We ran PBE+U on SiGeO4 (F-43m) and found that its mean electron mass is 0.47 m_e.